{"compound": "WSi₂C₃", "space_group": "P3m1, #156", "system": "Sn_C (next to 1 Si and 3 W), Sn doping level: 16.7%", "method": "WC", "density of states within about 0.4 eV of the Fermi level [states/eV per atom]": 0.350}
{"compound": "PtNi₅GeSi₅", "space_group": "Pm, #6", "system": "neutral Bᵢ, periodic cell with 24 atoms", "method": "DFT (PBEsol)", "density of states within about 0.4 eV of the Fermi level [states/eV per atom]": 0.346}
{"compound": "PtNi₃Ge₂", "space_group": "P4mm, #99", "system": "Ga_Ge (next to 5 Ni and 4 Pt), 1-in-8 replacement", "method": "HSEsol", "density of states within about 0.4 eV of the Fermi level [states/eV per atom]": 0.142}
{"compound": "Mg4La2RhAg", "space_group": "Amm2", "system": "Ca substituting for La (13-fold site), 1 in 8", "method": "HSE06 hybrid DFT", "density of states within about 0.4 eV of the Fermi level [states/eV per atom]": 0.485}
{"compound": "SrMg₂Ag₂Sn₂", "space_group": "R3̄m, #166", "system": "neutral Snᵢ, periodic cell with 28 atoms", "method": "HSE06 hybrid DFT", "density of states within about 0.4 eV of the Fermi level [states/eV per atom]": 0.214}
{"compound": "MgYSn₂", "space_group": "P4/mmm, #123", "system": "neutral Sn_Y, periodic cell with 32 atoms", "method": "HSE06 hybrid DFT", "density of states within about 0.4 eV of the Fermi level [states/eV per atom]": 0.406}
{"compound": "MgAgCu", "space_group": "P4/nmm", "system": "Au substituting for Cu, 1 in 8", "method": "r2SCAN meta-GGA", "density of states within about 0.4 eV of the Fermi level [states/eV per atom]": 0.286}
{"compound": "Ba₂SrTaO₆", "space_group": "P2₁/c, #14", "system": "F_O (site 2 of 3), 1-in-24 replacement", "method": "DFT (PBEsol)", "density of states within about 0.4 eV of the Fermi level [states/eV per atom]": 0.845}
{"compound": "NbMoS₂Se₂", "space_group": "Imm2, #44", "system": "I_S (next to 3 Nb), I doping level: 12.5%", "method": "optB88-vdW", "density of states within about 0.4 eV of the Fermi level [states/eV per atom]": 0.307}
{"compound": "VTe₂", "space_group": "P6̄m2, #187", "method": "DFT-LDA", "density of states within about 0.4 eV of the Fermi level [states/eV per atom]": 0.671, "spin polarisation near the Fermi level [%]": -18.31, "largest spin moment on one atom [μB]": 0.830}
{"compound": "Ag₆Al", "space_group": "R3̄, #148", "method": "revTPSS", "density of states within about 0.4 eV of the Fermi level [states/eV per atom]": 0.292}
{"compound": "Ti₃SiCN", "space_group": "P3̄m1, #164", "system": "Ge_C, 1-in-8 replacement", "method": "HSE06 hybrid DFT", "density of states within about 0.4 eV of the Fermi level [states/eV per atom]": 0.291}
{"compound": "NbIr", "space_group": "P4/mmm, #123", "system": "Sn_Ir, 1-in-16 replacement", "method": "HISS", "density of states within about 0.4 eV of the Fermi level [states/eV per atom]": 0.537}
{"compound": "Ga₂AlN₂P", "space_group": "P3m1, #156", "system": "Fe_Ga (next to 4 N), 1-in-8 replacement", "method": "TASK", "density of states within about 0.4 eV of the Fermi level [states/eV per atom]": 0.160, "spin polarisation near the Fermi level [%]": -70.74, "net spin moment of the cell [μB]": 4.382, "largest spin moment on one atom [μB]": 3.777}
{"compound": "Nb₁₁W₅", "space_group": "Pm3̄m, #221", "system": "neutral Cᵢ, periodic cell with 32 atoms", "method": "r2SCAN-L", "density of states within about 0.4 eV of the Fermi level [states/eV per atom]": 0.904}
{"compound": "ordered MgW₀.₅Mo₀.₅O₃", "space_group": "R3, #146", "method": "r2SCAN meta-GGA", "density of states within about 0.4 eV of the Fermi level [states/eV per atom]": 0.265, "spin polarisation near the Fermi level [%]": -94.23, "largest spin moment on one atom [μB]": 1.719}